Calculated properties

Formula	Space group	Functional	V/N [Å^3/atom]
TaFeNi2	I4/mmm	EAM (force field)	12.0